Ta on Hf's site in HfZrO4 in Pc (net spin 0 μB at charge +1 and 1 μB at charge 0) was studied in HISS (remark: the host also self-traps holes; such values missed their lab check), where its vertical emission energy if radiative (hole capture at charge 0) equals 4.14 eV and its vertical photoionization energy (hole release from charge +1) equals 6.15 eV.